Simulation summary

crystal & space group & method & incompressibility [GPa] \\
\hline
Ag₃Cu & R3̄m & DFT-PBEsol & 127 \\